First-principles data

imiterite (HgAg2S2) in No. 14, (0 1 0) surface, 7.9 Å film
functional: PBEsol+D3(BJ)
remark: doubtful: it includes the strain energy of another functional's geometry
surface energy per unit area: 0.91 J/m²